Task: estimate the GGA-PBEsol result for KCaO6(O2) (I-4c2) (compare: mixture).
Answer: PBEsol equilibrium volume 17.11 Å^3/atom, formation energy calculated with the PBEsol functional -0.825 eV/atom and maximum atomic moment m_max at the PBEsol level 0.28 μB

Q: What does r2SCAN+rVV10 give for orthorhombic Ge2SiO6 (Pmc2_1)?
A: The shear modulus G is 47 GPa.

Q: What does r2SCAN meta-GGA give for CaGa2 (I41/amd)?
A: The density ρ is 4.42 g cm⁻³, the decomposition energy (negative if stable) is 40 meV/atom, the cohesive energy per atom is 3.15 eV/atom and the DOS at the Fermi level is 0.50 per eV per atom.

Q: What does HSE06 hybrid DFT give for orthorhombic LiMnFeO3 (C222_1)?
A: The theoretical smallest direct gap is 2.92 eV.